First-principles data

| crystal | space group | theory | lowest optical phonon frequency at Γ (imaginary shown as negative) [1/cm] |
|---|---|---|---|
| VTi₃Zr₂C₆ | No. 123 | PBEsol | 119.9 |